First-principles data

DFT (r2SCAN) predicts that an O atom (bonded to 1 In and 2 Ga; 3.30 Å from the defect) at an O vacancy holding two H (charge 0; as two H on metals; the missing O was bonded to 2 In and 2 Ga; nearest metals Ga at 1.8 Å, In at 2.1 Å, Ga at 2.4 Å, In at 2.5 Å and In at 3.6 Å) in amorphous InGaZnO4 (cooled at 270 K/ps) (remark: such values missed their lab check; a learned potential made the glass) has an electric quadrupole coupling constant C_Q of the O-17 nucleus of 5.81 MHz and a quadrupole asymmetry parameter η of 0.19. r²SCAN+rVV10 gives a free-standing (011) film of 4 cation layers cut from polar orthorhombic (Pca21) HfO2 (polar axis c, bare) (remark: not checked against measurements; it may have no barrier to the lower form; only metastable) a mean Bader charge of the cations in cation layer 1 from the face the polarization points toward of 2.56 e, a mean Bader charge of the cations in cation layer 2 from the face the polarization points toward of 2.63 e, a mean Bader charge of the cations in cation layer 3 from the face the polarization points toward of 2.64 e and a mean Bader charge of the cations in cation layer 4 from the face the polarization points toward of 2.60 e. RPBE//r²SCAN+rVV10 predicts that the reaction O-SiH2I* + NH2 → O-SiHI* + NH3 (hydrogen abstraction by a radical; following O-H* + SiH2I2 → O-SiH2I* + HI; the grafted Si is bonded to one O of the surface) on α-cristobalite SiO2(101) with 4.9 single silanols per nm² (1.63 nm² cell) (remark: not checked against measurements) has an overall reaction energy ΔE (isolated reactants → isolated products) of -1.04 eV, an energy change on going from infinitely separated reactants to surface-bound products, before any desorb of -1.36 eV and an energy change on desorption of the product molecule (adsorbed → gas) of 0.32 eV. transition-state theory on rev-vdW-DF2//r²SCAN+rVV10 predicts that the reaction AsH3(g) → AsH2* + H* (dissociative adsorption) at the two atoms of one dimer (bare Si and bare Si) on clean silicon (001) 2×1 surface with one antimony atom just beneath the site (A = 2.36 nm² per surface cell) (remark: r2SCAN+rVV10 missed its lab check on barriers; its electronic state is in doubt) has a log10 r (r in s⁻¹ per free site), from the gas phase at 1 Torr and 400 °C of 3.4, a log10 r (r in s⁻¹ per free site), from the gas phase at 1 Torr and 600 °C of 3.2, a log10 r (r in s⁻¹ per free site), from the gas phase at 1 Torr and 800 °C of 3.2, a log10 r (r in s⁻¹ per free site), from the gas phase at 1 Torr and 1000 °C of 3.1, a log10 of the rate coefficient in s⁻¹ for crossing the barrier out of the adsorbed state at 400 °C of 8.3 and a log10 of the rate coefficient in s⁻¹ for crossing the barrier out of the adsorbed state at 600 °C of 9.3. r²SCAN+rVV10 predicts that the reaction RuO4 → RuO4* (in which the surface's Si-N bond parts) at a full inhibitor layer of butylamine (bound by BuNH2 → C4H11N*; 1.7 per nm²) on non-crystalline Si3N4 with 4.3 surface NH2 and 4.3 surface NH per square nanometer (A = 1.16 nm² per cell) (remark: not checked against measurements; from a constrained structure, not a true saddle; its edge-sharing tetrahedra may be unusually reactive; one patch of a glass that a learned potential made; the slab has a lower form) has an apparent activation energy relative to the separated reactants of 3.03 eV and a shift of the transition-state energy by the inhibitor, inhibited less uninhibited surface, each at its best site of 2.63 eV. PBE0-D3(BJ)//ωB97X-D3(BJ) predicts that gaseous Ga(MeCp) (name: (methylcyclopentadienyl)gallium) (remark: not checked against measurements) has an IP_vert of 8.39 eV and an adiabatic ionisation energy of 7.77 eV. RPBE predicts that diffusion of the Si vacancy along the (101) twin boundary in C54 TiSi2 (a, b, c in order of increasing length) (remark: not checked against measurements) has a ΔE_seg (reference: same defect in bulk TiSi2, negative = segregation favored) of -1.28 eV. r²SCAN+rVV10//rev-vdW-DF2 gives the reaction Cu(iPr-amd)* → Cu(CH3CH(CH2)NC(CH3)NCH(CH3)CH3)* + H* on Al-terminated θ-CuAl2(001) precovered with 15.9 Al per nm² (1.83 nm² cell, iPr-amd: N,N'-diisopropylacetamidinate) (remark: the same calculation in rev-vdW-DF2 missed its lab check on clean surfaces' barriers) a forward activation barrier from the adsorbed reactant of 1.94 eV and a TS energy vs. gas-phase reactant of -3.24 eV. r²SCAN+rVV10 gives tetragonal (P4mm) PbTiO3(001) sandwiched between RuO2-terminated SrRuO3(001) electrodes under short-circuit conditions (9 cation planes thick, ending in PbO, cubic perovskite SrRuO3 strained to fit the film, abrupt single-domain model, planes counted from the interface that the polarization points away from) (remark: not checked against measurements) an out-of-plane polar cation–anion displacement δ_z in cation plane 1 of 0.14 angstrom, an out-of-plane polar cation–anion displacement δ_z in cation plane 2 of 0.09 angstrom, an out-of-plane polar cation–anion displacement δ_z in cation plane 3 of 0.13 angstrom, an out-of-plane polar cation–anion displacement δ_z in cation plane 4 of 0.11 angstrom, an out-of-plane polar cation–anion displacement δ_z in cation plane 5 of 0.12 angstrom and an out-of-plane polar cation–anion displacement δ_z in cation plane 6 of 0.11 angstrom. RPBE gives the CsCl-type NiAl(110) / 6.9 B atoms per nm² / CsCl-type NiAl(110) junction (listed from the bottom up, close-packed rows parallel) (remark: the same calculation in r2SCAN missed its lab check; an idealized interface; the parted faces rebuild; a lower structure may exist) an interface-stack work of separation, weakest plane of 2.69 J/m2. DFT (r2SCAN) gives Ru on Ti's site in TiB2 in P6/mmm a Bader charge on Ru of 0.27 e, a Ru magnetic moment of 0.0 μ_B, a relaxation volume of -0.2 Å3, a shortest Ru-B interatomic distance of 2.39 angstrom and a shortest Ru-Ti interatomic distance of 3.03 angstrom. r²SCAN+rVV10 predicts that rutile TiO2 with 1 Ga for Ti and 1 Ta for Ti in 16 formula units (lowest arrangement found, stress-free, space group Fmmm) (remark: not checked against measurements) has an O character of the VBM of 0.98 and a Ti contribution to the conduction band minimum of 0.95. rev-vdW-DF2 gives the reaction N2H4* → 2 NH2* on Mo(110) precovered with 1.7 PhEt per nm² (1.75 nm² cell, PhEt: ethylbenzene) (remark: the search may have missed a lower arrangement of the layer) a d_TS(N–N) of the breaking bond of 1.76 angstrom, a modulus of the imaginary harmonic frequency of the transition structure on a rigid slab of 600 cm-1, a Bader charge on the adsorbate in the transition state (net) of -0.24 e and a ZPE difference between transition state and initial state of -0.09 eV. hybrid DFT (HSE06) gives the F_O defect in a-In-Ga-Zn-O with a cation ratio of In:Ga:Zn = 3:1:2 (O site originally coordinated by two Zn at 1.93 and 1.94 Å and one In at 2.05 Å) (remark: a learned potential made the glass; not checked against measurements; one site in one model; in a larger cell the conduction band may take its electrons) a (+1/−1) CTL below the CBM of -0.93 eV. ωB97X-D3(BJ) predicts that gaseous GeCl2Br2 (name: dibromodichlorogermane) has a q_Hirshfeld(Ge) of 0.37 e, a Hirshfeld charge on each Cl atom of -0.11 e and a Hirshfeld charge on each Br atom of -0.07 e. scalar-relativistic CCSD(T) gives a single gas-phase pair of neutral Ca and Br atoms (lowest electronic state found, relative to the separated-atom limit) (remark: not checked against measurements; less sure, as one determinant describes the pair poorly) a two-body interaction energy at 1.2 Å separation of 59.70 eV. ωB97M-V//ωB97X-D3(BJ) gives the gas-phase ion-pair formation e⁻ + InH3(NH3) → InH3⁻ + NH3⁺ + e⁻ (remark: not checked against measurements) a thermodynamic threshold (T = 0 K) of 10.32 eV. rev-vdW-DF2//r²SCAN+rVV10 predicts that the reaction ZnH* + F* → Zn vacancy + ZnHF(g) at a top Zn atom (originally bonded to 4 F and 1 O) on (10-10) surface of fluorinated wurtzite-type ZnO, 11.9 F atoms/nm² (surface area of 1.34 nm² per cell) (remark: not checked against measurements; a state may be metastable; the surface is metastable, as it has a lower form) has an energy cost of releasing the etch product from the surface into the gas phase of 1.52 eV. CCSD(T)//PBE0-D3(BJ) gives the gas-phase reaction SnCl3(dmae) → SnCl3 + dmae (dmae: 2-dimethylaminoethoxo) (remark: not checked against measurements) a bond strength as the dissociation enthalpy at T = 298 K of 384.3 kJ mol⁻¹. RPBE//rev-vdW-DF2 gives the reaction NH2* + NH* → NH3* + N* on Hf/N-terminated HfN(100) (remark: not checked against measurements; the program warned about an electronic state) an energy of reaction with all species adsorbed separately of 1.52 eV. r²SCAN+rVV10//rev-vdW-DF2 gives the elementary step MoH* + H* → Mo* + H2* on tetragonal MoSi2(112) with Si termination (remark: this method puts whole depositions too far uphill) an energy of reaction with all species adsorbed separately of 1.12 eV. PBEsol + Kubo-Greenwood predicts that a random distribution of interstitial hydrogen in RuAl in Pm-3m (defect-to-lattice-site ratio 2.8:100, frozen ions, orientationally averaged) (remark: not checked against measurements) has a ρ_res of 2.2 μΩ-cm and a specific residual resistivity of the defects ρ_0/c of 0.78 μΩ cm per % of sites. DFT (r2SCAN) predicts that Ge segregated to a substitutional site at the Σ5 (210)[001] STGB in fcc Cu (0 K tensile test normal to the grain boundary with no lateral cell relaxation, one Ge atom for every 0.14 nm² of boundary, 30-site bicrystal model measuring 3.6 Å in its narrowest direction with a boundary every 12 Å) has a mean lateral stress (at the highest normal stress, tension positive) of 8.2 GPa and a shear stress on the boundary plane (at the highest normal stress) of 0.0 GPa. hybrid DFT (HSE06) predicts that F_O in a-HfO2 between tungsten electrodes with (110) surfaces (2.1 Å from the outermost electrode layer at interface 1, site with 1 Hf + 3 W nearest neighbours, areal density 8.8×10¹³ cm⁻²) (remark: one site in one model; the defect moves or rebonds away from this site; not checked against measurements) has a ΔE_f at the gate-electrode Fermi level, F2 and O2 molecules as references of 0.17 eV.